Computed values

Task: estimate the PBEsol result for KHBr$_{2}$ in No. 166.
Answer: elastic constant C13 9.19 GPa, elastic constant C33 20.23 GPa, elastic constant C44 1.15 GPa, Poisson's ratio (Hill average) 0.427, longitudinal speed of sound in a polycrystal 2.291 km/s and transverse speed of sound in a polycrystal 0.816 km/s

Task: estimate the PBEsol result for BeZn$_{2}$S$_{2}$Se in No. 119.
Answer: elastic constant C13 63.12 GPa, elastic constant C33 115.4 GPa, elastic constant C44 48.85 GPa, Poisson's ratio (Hill average) 0.294, longitudinal speed of sound in a polycrystal 5.534 km/s and transverse speed of sound in a polycrystal 2.991 km/s

Task: estimate the PBEsol result for RbMg$_{4}$As$_{3}$ in No. 123.
Answer: elastic constant C13 9.22 GPa, elastic constant C33 39.74 GPa, elastic constant C44 5.76 GPa and Poisson's ratio (Hill average) 0.269

Q: What does PBEsol give for CaSnSeO$_{6}$ in No. 149?
A: The elastic constant C13 is 52.66 GPa, the elastic constant C33 is 119.1 GPa, the elastic constant C44 is 42.80 GPa, the Poisson's ratio (Hill average) is 0.287, the longitudinal speed of sound in a polycrystal is 6.048 km/s and the transverse speed of sound in a polycrystal is 3.303 km/s.

Q: What does PBEsol give for ScAuAg in No. 107?
A: The elastic constant C13 is 86.38 GPa, the elastic constant C33 is 217.7 GPa, the elastic constant C44 is 59.59 GPa and the Poisson's ratio (Hill average) is 0.327.

Task: estimate the HSE06 result for LaPdTe in No. 187.
Answer: elastic constant C13 49.75 GPa, elastic constant C33 98.19 GPa, elastic constant C44 46.13 GPa, Poisson's ratio (Hill average) 0.291, longitudinal speed of sound in a polycrystal 4.103 km/s and transverse speed of sound in a polycrystal 2.227 km/s

Q: What does HSE06 give for EuRhGa in No. 129?
A: The elastic constant C13 is 20.95 GPa, the elastic constant C33 is 47.94 GPa, the elastic constant C44 is 20.55 GPa, the largest spin moment on one atom is 6.984 μB, the Poisson's ratio (Hill average) is 0.228 and the longitudinal speed of sound in a polycrystal is 3.276 km/s.

Task: estimate the PBEsol result for Rh$_{2}$Au$_{3}$ in No. 139.
Answer: elastic constant C13 187.8 GPa, elastic constant C33 235.6 GPa, elastic constant C44 76.89 GPa, largest spin moment on one atom 0.480 μB, Poisson's ratio (Hill average) 0.383 and longitudinal speed of sound in a polycrystal 4.054 km/s

Task: estimate the PBEsol result for Sc$_{2}$PtPd in No. 123.
Answer: elastic constant C13 123.9 GPa, elastic constant C33 155.9 GPa, elastic constant C44 52.24 GPa, Drude plasma energy (mean over directions) 6.489 eV, Drude plasma energy (in the basal plane) 6.498 eV and Drude plasma energy (along c) 6.469 eV

Q: What does PBEsol give for Sc$_{4}$RhIn in No. 123?
A: The elastic constant C13 is 71.61 GPa, the elastic constant C33 is 72.51 GPa, the elastic constant C44 is 55.19 GPa, the largest spin moment on one atom is 0.379 μB, the Poisson's ratio (Hill average) is 0.344 and the longitudinal speed of sound in a polycrystal is 4.553 km/s.

Q: What does r2SCAN give for Ta$_{3}$Mn in No. 123?
A: The elastic constant C13 is 167.9 GPa, the elastic constant C33 is 312.0 GPa, the elastic constant C44 is 46.87 GPa, the Poisson's ratio (Hill average) is 0.390, the longitudinal speed of sound in a polycrystal is 4.304 km/s and the transverse speed of sound in a polycrystal is 1.829 km/s.

Task: estimate the r2SCAN result for Na2SnGeCl6 in R3.
Answer: elastic constant C13 4.61 GPa, elastic constant C33 9.52 GPa, elastic constant C44 4.77 GPa, Poisson's ratio (Hill average) 0.292, longitudinal speed of sound in a polycrystal 2.257 km/s and transverse speed of sound in a polycrystal 1.223 km/s

Q: What does HSE06 give for CaYPd$_{2}$ in No. 123?
A: The elastic constant C13 is 36.74 GPa, the elastic constant C33 is 104.5 GPa, the elastic constant C44 is 22.02 GPa, the Poisson's ratio (Hill average) is 0.309, the longitudinal speed of sound in a polycrystal is 3.901 km/s and the transverse speed of sound in a polycrystal is 2.051 km/s.

Q: What does PBEsol give for ordered Hg$_{0.2}$Zn$_{0.8}$S in No. 119?
A: The elastic constant C13 is 63.36 GPa, the elastic constant C33 is 101.0 GPa, the elastic constant C44 is 40.32 GPa, the Poisson's ratio (Hill average) is 0.327, the longitudinal speed of sound in a polycrystal is 4.733 km/s and the transverse speed of sound in a polycrystal is 2.402 km/s.

Q: What does PBEsol give for Sc$_{2}$PbZrO$_{6}$ in No. 146?
A: The elastic constant C13 is 94.01 GPa, the elastic constant C33 is 195.9 GPa, the elastic constant C44 is 57.54 GPa, the Poisson's ratio (Hill average) is 0.319, the longitudinal speed of sound in a polycrystal is 6.114 km/s and the transverse speed of sound in a polycrystal is 3.152 km/s.

Task: estimate the PBEsol result for ordered Mg$_{0.4}$Cd$_{0.2}$Zn$_{0.4}$S in No. 119.
Answer: elastic constant C13 56.85 GPa, elastic constant C33 86.03 GPa, elastic constant C44 30.29 GPa, Poisson's ratio (Hill average) 0.346, longitudinal speed of sound in a polycrystal 5.251 km/s and transverse speed of sound in a polycrystal 2.546 km/s

Q: What does rVV10 give for Hf2ZrS4Se2 in P3m1?
A: The elastic constant C13 is 11.22 GPa, the elastic constant C33 is 42.74 GPa, the elastic constant C44 is 10.17 GPa and the Poisson's ratio (Hill average) is 0.239.

Task: estimate the HSE06 result for SrCdOTe in No. 186.
Answer: elastic constant C13 29.42 GPa, elastic constant C33 63.57 GPa, elastic constant C44 20.48 GPa, Poisson's ratio (Hill average) 0.301, longitudinal speed of sound in a polycrystal 3.659 km/s and transverse speed of sound in a polycrystal 1.953 km/s

Task: estimate the PBEsol result for NaGaI4 in I-4.
Answer: elastic constant C13 5.35 GPa, elastic constant C33 5.81 GPa, elastic constant C44 0.96 GPa, Poisson's ratio (Hill average) 0.439, longitudinal speed of sound in a polycrystal 1.302 km/s and transverse speed of sound in a polycrystal 0.430 km/s

Q: What does HSE06+D3(BJ) give for trigonal TiZrHfS₆ in P312?
A: The elastic constant C13 is 11.25 GPa, the elastic constant C33 is 58.26 GPa, the elastic constant C44 is 16.84 GPa and the Poisson's ratio (Hill average) is 0.210.

Task: estimate the PBEsol result for AgCuSi in P-6m2.
Answer: elastic constant C13 91.22 GPa, elastic constant C33 151.1 GPa, elastic constant C44 0.91 GPa and Poisson's ratio (Hill average) 0.447

Task: estimate the PBEsol result for K$_{4}$AgCl$_{5}$ in No. 166.
Answer: elastic constant C13 18.37 GPa, elastic constant C33 33.06 GPa, elastic constant C44 13.79 GPa, Poisson's ratio (Hill average) 0.379, longitudinal speed of sound in a polycrystal 3.475 km/s and transverse speed of sound in a polycrystal 1.533 km/s

Task: estimate the HISS result for Rb$_{2}$TeBr$_{4}$I$_{2}$ in No. 87.
Answer: elastic constant C13 5.96 GPa, elastic constant C33 14.96 GPa, elastic constant C44 4.18 GPa, Poisson's ratio (Hill average) 0.288, longitudinal speed of sound in a polycrystal 1.789 km/s and transverse speed of sound in a polycrystal 0.976 km/s

Q: What does HSE06 give for D022 MoNi$_{3}$ in No. 139?
A: The elastic constant C13 is 196.7 GPa, the elastic constant C33 is 362.3 GPa, the elastic constant C44 is 142.8 GPa, the Poisson's ratio (Hill average) is 0.326, the longitudinal speed of sound in a polycrystal is 6.308 km/s and the transverse speed of sound in a polycrystal is 3.206 km/s.